[LAK] BaAlGaTe₄ (space group P4̄2m, tetragonal) (remark: doubtful: it includes the strain energy of another functional's geometry): heat of formation = -0.94 eV atom⁻¹
[DFT-LDA] CaMgTi4O8 (space group Amm2) (remark: doubtful: it includes the strain energy of another functional's geometry): heat of formation = -3.32 eV atom⁻¹
[BEEF-vdW] ordered Cd₀.₇₅Zn₀.₂₅Te (space group Amm2, orthorhombic): heat of formation = -0.45 eV atom⁻¹
[DFT-LDA] MgSc₃C (space group Pm3̄m, cubic): heat of formation = -0.34 eV atom⁻¹
[MACE-MPA-0 (machine-learned potential)] YLuNb₂O₈ (space group Cm, monoclinic): heat of formation = -3.23 eV atom⁻¹
[DFT (r2SCAN)] Hf₅ZrAuSn (space group Pmm2, orthorhombic): heat of formation = -0.30 eV atom⁻¹
[DFT-LDA] Fe2P2O7 (space group C2/m) (remark: doubtful: it includes the strain energy of another functional's geometry): heat of formation = -1.97 eV atom⁻¹
[DFT (r2SCAN)] CsRbSe (space group P4/nmm, tetragonal): heat of formation = -1.26 eV atom⁻¹
[hybrid DFT (HSE06)] NaAgZnSnS4 (space group I-4) (remark: doubtful: it includes the strain energy of another functional's geometry): heat of formation = -0.70 eV atom⁻¹
[rSCAN] Cs₂AuAs (space group Cmcm, orthorhombic) (remark: doubtful: it includes the strain energy of another functional's geometry): heat of formation = -0.57 eV atom⁻¹
[DFT (PBEsol)] Hf₄ZrN₄ (space group I4/m, tetragonal): heat of formation = -1.73 eV atom⁻¹
[r²SCAN+SOC] ordered Mg₀.₄Zn₀.₆S₀.₄Te₀.₆ (space group R3m, rhombohedral) (remark: doubtful: it includes the strain energy of another functional's geometry): heat of formation = -0.89 eV atom⁻¹
[DFT (r2SCAN)] Co₄RuWSi₄ (space group Cmmm, orthorhombic): heat of formation = -0.04 eV atom⁻¹
[hybrid DFT (HSE06)] ScCo2Hf (space group Fm-3m): heat of formation = -0.54 eV atom⁻¹
[DFT (PBEsol)] Ga₄Al₃As₇ (space group R3m, rhombohedral): heat of formation = -0.37 eV atom⁻¹
[RPA@r²SCAN] W₂Co (space group I4/mcm, tetragonal): heat of formation = 0.10 eV atom⁻¹
[hybrid DFT (HSE06)] FeCo (space group Amm2) (remark: doubtful: it relaxed to a cell whose proportions differ from the given one's by over 8%): heat of formation = -0.10 eV atom⁻¹
[DFT (PBEsol)] ScZn₂SbSO₅ (space group P1, triclinic): heat of formation = -1.75 eV atom⁻¹
[hybrid DFT (HSE06)] Ta₂WN₃ (space group Amm2, orthorhombic) (remark: doubtful: it includes the strain energy of another functional's geometry): heat of formation = -0.86 eV atom⁻¹
[hybrid DFT (HSE06)] Pt₃Zn₂Sb (space group P3̄m1, trigonal) (remark: doubtful: it relaxed to a cell whose proportions differ from the given one's by over 8%): heat of formation = -0.47 eV atom⁻¹
[MS-PBEl] LaIr₃Rh₂ (space group P6/mmm, hexagonal): heat of formation = -0.31 eV atom⁻¹
[hybrid DFT (HSE06)] Cu₃PO₄ (space group P4̄3m, cubic) (remark: doubtful: it includes the strain energy of another functional's geometry): heat of formation = -1.22 eV atom⁻¹
[MS-B86bl] Zr₂WAu (space group Fm3̄m, cubic): heat of formation = -0.20 eV atom⁻¹
[hybrid DFT (HSE06)] WRhPtNi (space group I4̄m2, tetragonal): heat of formation = -0.28 eV atom⁻¹